Computed values

cubic (zinc blende) AlN with 12.5 cation% substitutional Be and compensating N vacancies (4.17% of N sites) (fully relaxed, single Al42Be6N46 SQS) was studied in r2SCAN+rVV10, where its V/N_cation equals 20.45 Å³.

the bond scission HCOOH(a) → CHOH(a) + O(a) on Ru(0001) with an ethylbenzene adlayer of 1.3 molecules/nm² (1.59 nm² cell, PhEt: ethylbenzene) was studied in RPBE//rev-vdW-DF2, where its activation energy from the adsorbed reactant equals 0.97 eV.

CaTiO3 perovskite (2 Al_Ti + 1 O vacancy per 8 f.u.) (most stable arrangement identified, P1 cell fully relaxed at 0 GPa) was studied in GGA-PBEsol (remark: not checked against measurements), where its wavenumber of the lowest-lying optic mode at the Brillouin-zone centre (39-atom cell, no LO–TO splitting) equals 52 cm^-1 and its highest Γ-point optical phonon frequency (39-atom cell, without LO-TO splitting) equals 891 cm^-1.

the reaction Mo(CH2CCH2)Cp(CO)2* → MoCp(CO)2* + CH2CCH2* on Mo(321) was studied in optB88-vdW//rev-vdW-DF2 (remark: the same calculation in rev-vdW-DF2 missed its lab check; the barrier may be too low, as DFT didn't follow the whole path), where its activation energy from the adsorbed reactant equals 1.12 eV.